DFT results

Hf<sub>2</sub>SiGeO<sub>8</sub> (space group C222); SevenNet-l3i5 (machine-learned potential); incompressibility: 191 GPa
Hf<sub>2</sub>GeN<sub>4</sub> (space group Imma); PET-OMat-S+D3(BJ) (machine-learned potential); incompressibility: 189 GPa
ZrNbCN (space group P3m1); PBEsol; incompressibility: 285 GPa
Ti<sub>4</sub>CoIrNi<sub>2</sub>Si<sub>4</sub> (space group Pm); MACE-MPA-0 (machine-learned potential); incompressibility: 171 GPa
Cs<sub>2</sub>InAlCl<sub>6</sub> (space group Fm-3m); PBEsol; incompressibility: 24 GPa
CsRbCd<sub>2</sub>F<sub>6</sub> (space group Fm-3m); PBE; incompressibility: 54 GPa
ordered Sc<sub>0.5</sub>In<sub>0.5</sub>N (space group R-3m); PET-OMAD-S (machine-learned potential); incompressibility: 178 GPa
Cu2WS2Se2 (space group Cmm2); PET-MAD-S 1.6+D3(BJ) (machine-learned potential); incompressibility: 27 GPa
Si<sub>2</sub>GeC (space group P-4m2); LDA; incompressibility: 130 GPa
In2AlGaSb4 (space group I-42m); PET-MAD-S 1.6+D3(BJ) (machine-learned potential); incompressibility: 47 GPa
hafnium tetrachloride (HfCl<sub>4</sub>) (space group P2/c); r2SCAN+rVV10; incompressibility: 14 GPa
MnSnSbAsO8 (space group Cm); PET-OMat-S (machine-learned potential); incompressibility: 60 GPa
Cd<sub>2</sub>Zn<sub>2</sub>Sn<sub>3</sub>GeO<sub>12</sub> (space group R3); MACE-MPA-0 (machine-learned potential); incompressibility: 114 GPa
Ni2GeSi (space group Pmc21); PET-OMat-S (machine-learned potential); incompressibility: 148 GPa
Cu<sub>2</sub>InAlO<sub>4</sub> (space group C2/m); SevenNet-l3i5 (machine-learned potential); incompressibility: 148 GPa
ordered GeS<sub>0.4</sub>Te<sub>0.6</sub> (space group Cm); PET-MAD-S 1.6 (machine-learned potential); incompressibility: 29 GPa
TiPdSi<sub>2</sub> (space group Pmc2<sub>1</sub>); PET-OMat-S (machine-learned potential); incompressibility: 138 GPa
PbSiGe6 (space group Amm2); SevenNet-0 (machine-learned potential); incompressibility: 47 GPa
zinc-blende SiGe (space group F-43m); r2SCAN; incompressibility: 85 GPa
SnGeO4 (space group Pmmm); rigid-ion Morse (force field); incompressibility: 244 GPa
Y2ScAlO6 (space group R3); PBEsol; incompressibility: 170 GPa
Al4P2S3 (space group P-6m2); PET-OMAD-S (machine-learned potential); incompressibility: 85 GPa
La<sub>2</sub>PtAlSi<sub>2</sub> (space group Imm2); MACE-MPA-0 (machine-learned potential); incompressibility: 81 GPa
Mg<sub>2</sub>Hg<sub>2</sub>Se<sub>2</sub>TeS (space group Pm); PET-OMat-S (machine-learned potential); incompressibility: 41 GPa
BaLaFe<sub>2</sub>O<sub>6</sub> (space group Fm-3m); LDA; incompressibility: 198 GPa
ordered CaSn<sub>0.5</sub>Ge<sub>0.5</sub> (space group Amm2); PBEsol; incompressibility: 46 GPa
ordered In<sub>0.8</sub>Ga<sub>0.2</sub>As (space group Imm2); PBE; incompressibility: 50 GPa
In<sub>4</sub>AlGa<sub>3</sub>O<sub>12</sub> (space group R3); MACE-MPA-0 (machine-learned potential); incompressibility: 165 GPa
CoCuAl<sub>2</sub> (space group Pmn2<sub>1</sub>); PET-OMat-S (machine-learned potential); incompressibility: 138 GPa
Nb2VSnO8 (space group Imm2); SevenNet-0 (machine-learned potential); incompressibility: 145 GPa
Ba<sub>4</sub>ZrSnHf<sub>2</sub>O<sub>12</sub> (space group I4/mmm); PBE; incompressibility: 151 GPa
Mg2AsBr (space group R3m); PET-MAD-S 1.6+D3(BJ) (machine-learned potential); incompressibility: 32 GPa